DFT results

Compound & Case & Method & Remark & Thermodynamic energy threshold E_thr at 0 K [eV] \\
\hline
LuBr2⁻ formation by electron attachment to gas-phase LuBr3 with loss of a neutral bromine atom & - & B2GP-PLYP-D3(BJ)//ωB97X-D3(BJ) & not checked against measurements & 2.73 \\
electron-induced dipolar dissociation of gaseous (CuI)2 to CuI⁺ + CuI⁻ & - & B2GP-PLYP-D3(BJ)//ωB97X-D3(BJ) & not checked against measurements & 9.93 \\
gas-phase ion-pair formation e⁻ + SnH(NMe2) → Sn(NMe2)⁺ + H⁻ + e⁻ & - & CCSD(T)//ωB97X-D3(BJ) & not checked against measurements & 8.31 \\
gas-phase ion-pair formation e⁻ + InCpMe → InCp⁺ + CH3⁻ + e⁻ & - & B2GP-PLYP-D3(BJ)//ωB97X-D3(BJ) & not checked against measurements & 7.93 \\
the gas-phase dissociative electron attachment e⁻ + RhBr(CO)2 → RhBr(CO)⁻ + CO & - & r2SCAN-D4//ωB97X-D3(BJ) & not checked against measurements & -0.61 \\
gas-phase dissociative ionization e⁻ + Cu(OH)(Me-amd) → Cu(OH) + Me-amd⁺ (rearranged) + 2 e⁻ & Me-amd: N,N'-dimethylacetamidinato & r2SCAN-D4//ωB97X-D3(BJ) & not checked against measurements & 11.22 \\
gas-phase ion-pair formation e⁻ + Ir(hfac)(C2H4)2 → Ir(C2H4)2⁺ + hfac⁻ + e⁻ & hfac: hexafluoroacetylacetonato & r2SCAN-D4//ωB97X-D3(BJ) & not checked against measurements; a ground state's spin is unsure & 7.58 \\
appearance of I⁺ from gaseous InI2 under electron impact (co-products: InI + 2 e⁻) & - & PBE0-D3(BJ)//ωB97X-D3(BJ) & not checked against measurements & 11.48 \\
C2H5⁻ formation by electron attachment to gas-phase C2H6 with loss of a neutral hydrogen atom & parent molecule: ethane & CCSD(T)//ωB97X-D3(BJ) & not checked against measurements & 4.50 \\
gas-phase reaction e + CO → C⁺ + O + 2e & - & CCSD(T)//ωB97X-D3(BJ) & not checked against measurements & 22.20 \\
the gas-phase dissociative ionization e⁻ + B(CF3)Cl2 → BCl2⁺ + CF3 + 2 e⁻ & - & r2SCAN-D4//ωB97X-D3(BJ) & not checked against measurements & 11.41 \\
the gas-phase dissociative electron attachment e⁻ + TeHPh → TePh⁻ + H & - & B2GP-PLYP-D3(BJ)//ωB97X-D3(BJ) & not checked against measurements & 0.50 \\
the gas-phase ion-pair formation e⁻ + Fe(PF3) → Fe⁺ + PF3⁻ + e⁻ & - & CCSD(T)//ωB97X-D3(BJ) & not checked against measurements; a ground state's spin is unsure & 8.17 \\
gas-phase dissociative electron attachment e⁻ + GeMeI2 → GeMeI⁻ + I & - & CCSD(T)//ωB97X-D3(BJ) & not checked against measurements & 0.10 \\
appearance of F⁺ from gaseous CHF2CHF2 under electron impact (co-products: CHF2CHF + 2 e⁻) & parent molecule: 1,1,2,2-tetrafluoroethane & B2GP-PLYP-D3(BJ)//ωB97X-D3(BJ) & this method's mean absolute error is over its lab check's limit & 22.35 \\
PdO⁻ formation by electron attachment to gas-phase PdOCl with loss of a neutral chlorine atom & - & B2GP-PLYP-D3(BJ)//ωB97X-D3(BJ) & not checked against measurements; spin-contaminated & 1.75 \\
gas-phase dipolar dissociation e⁻ + YCl3(CO) → YCl3⁻ + CO⁺ + e⁻ & - & PBE0-D3(BJ)//ωB97X-D3(BJ) & not checked against measurements & 13.05 \\
gas-phase dissociative ionization e⁻ + Ta(NtBu)H3 → Ta(NtBu)H2⁺ + H + 2 e⁻ & - & ωB97M-V//ωB97X-D3(BJ) & not checked against measurements & 10.41 \\
gas-phase dissociative ionization e⁻ + AlH2(tBu) → AlH2⁺ + tBu + 2 e⁻ & - & PBE0-D3(BJ)//ωB97X-D3(BJ) & not checked against measurements & 9.90 \\
gas-phase dissociative ionization e⁻ + HfCpBr3 → HfCpBr2 + Br⁺ + 2 e⁻ & - & r2SCAN-D4//ωB97X-D3(BJ) & not checked against measurements & 16.16 \\
the gas-phase dissociative electron attachment e⁻ + InFCl → InF⁻ + Cl & - & PBE0-D3(BJ)//ωB97X-D3(BJ) & not checked against measurements & 1.51 \\
the gas-phase dissociative ionization e⁻ + SnH(OMe)3 → SnH(OMe)2⁺ + OCH3 + 2 e⁻ & - & r2SCAN-D4//ωB97X-D3(BJ) & not checked against measurements & 10.39 \\
the gas-phase dissociative electron attachment e⁻ + RuMeF2 → RuMeF + F⁻ & - & B2GP-PLYP-D3(BJ)//ωB97X-D3(BJ) & not checked against measurements & 1.32 \\
gas-phase dissociative electron attachment e⁻ + InMe(OSiH3) → InMe⁻ + SiH3O & - & r2SCAN-D4//ωB97X-D3(BJ) & not checked against measurements & 2.51 \\